Re₃O₄ in R3̄m, rhombohedral, 9 GPa by TPSS => density of electronic states g(E) within roughly 0.4 eV on either side of the Fermi level 0.432 states/eV per atom
Li₂MnF₆ in P4̄2₁m, tetragonal by PBE+U => density of electronic states g(E) within roughly 0.4 eV on either side of the Fermi level 0.306 states/eV per atom, spin polarization ratio near the Fermi energy 87.78 %, largest local spin magnetic moment μ_spin 3.290 Bohr magnetons